MoSi2 [I4/mmm], cleavage fracture on a (001) plane decorated with Re_Mo substitutional defects, C11b structure, 2.44 Re per nm² or 1 per 4 primitive cells of the plane, neutral cell, cut between atomic planes 1.33 Å apart, with Si outermost on both sides | r²SCAN | rigid decohesion energy at an opening of 0.25 Å: 0.408 J/m² | rigid decohesion energy at an opening of 0.45 Å: 1.056 J/m² | rigid decohesion energy at an opening of 0.57 Å: 1.487 J/m² | rigid decohesion energy at an opening of 0.65 Å: 1.776 J/m² | rigid decohesion energy at an opening of 0.9 Å: 2.631 J/m² | rigid decohesion energy at an opening of 1.4 Å: 3.876 J/m²
Cu [Fm-3m], cleavage fracture along a (100) sheet of B_i defects, 3.92 B per nm² or 1 per 4 primitive cells of the plane, neutral cell, cut between atomic planes 1.79 Å apart | r²SCAN | rigid decohesion energy at an opening of 0.25 Å: 0.288 J/m² | rigid decohesion energy at an opening of 0.45 Å: 0.708 J/m² | rigid decohesion energy at an opening of 0.5 Å: 0.819 J/m² | rigid decohesion energy at an opening of 0.65 Å: 1.149 J/m² | rigid decohesion energy at an opening of 0.9 Å: 1.643 J/m² | rigid decohesion energy at an opening of 1.4 Å: 2.335 J/m²
Ir [Fm-3m], cleavage through a sheet of interstitial H in the (111) plane, 5.21 H per nm² or 1 per 3 primitive cells of the plane, neutral cell, cut between atomic planes 2.22 Å apart | r²SCAN | rigid decohesion energy at an opening of 0.25 Å: 0.457 J/m² | rigid decohesion energy at an opening of 0.45 Å: 1.126 J/m² | rigid decohesion energy at an opening of 0.65 Å: 1.781 J/m² | rigid decohesion energy at an opening of 0.9 Å: 2.447 J/m² | rigid decohesion energy at an opening of 1.4 Å: 3.255 J/m² | rigid decohesion energy at an opening of 2.2 Å: 3.735 J/m²